Calculated properties

GaIn4As3Sb2(010) slab in Cm, No. 8, 8.7 Å thin film | N12-SX | theoretical smallest direct gap: 1.510 eV
W2S2SeTe in Cm | r2SCAN+D3(BJ) | theoretical smallest direct gap: 1.395 eV
BiAsSe3 in R3m, No. 160, free-standing 2D crystal, N = 3 layers | hybrid DFT (HSE06) | theoretical smallest direct gap: 0.863 eV
CsPb2Cl5 in Immm, (100) surface, 8.7 Å film | HSEsol | theoretical smallest direct gap: 4.377 eV